Mo2C (space group Pbcn), Ti migration by the vacancy mechanism, on Mo's site, paired with a vacancy of Mo, axes a < c < b by HSE06 on r²SCAN geometries (remark: not checked against measurements; activation energies built on it missed their lab check) => upper bound on the migration barrier (within the (010) plane) 2.88 eV